First-principles data

formula; symmetry; method; remark; net moment [μB/atom]
Si2ON2; Pbcn; r2SCAN; -; 0.00
LiGaSe2; P-4m2; r2SCAN+rVV10; -; 0.00
cubic BaMg4STe4; #198; r2SCAN+rVV10; -; 0.00
monoclinic CsHf4N5; #11; r2SCAN+rVV10; -; 0.00
zinc-blende HgSe; #216; r2SCAN+rVV10; -; 0.00
trigonal Mg3Se2Te; #164; r2SCAN; -; 0.00
monoclinic NaS4SiSr4; #5; r2SCAN; -; 0.00
monoclinic BaBiF6Rb; #8; r2SCAN+U; -; 0.00
RbTa2O5F; I-4m2; r2SCAN; -; 0.00
K2WO(O2)F4; Cmc21; r2SCAN+rVV10; -; 0.00
trigonal BaHf4Lu2S12; #147; r2SCAN+rVV10; -; 0.00
Cu2CdGe3S8; P1; r2SCAN; -; 0.00
rhombohedral Hf3N4; #166; r2SCAN; -; 0.00
cubic BiO6Sc3; #206; HSE06; -; 0.00
monoclinic AgO48Ta16Zn7; #8; r2SCANh; the magnetic order is undecided; 0.01
orthorhombic NbNi6Ti; #25; r2SCAN; -; 0.00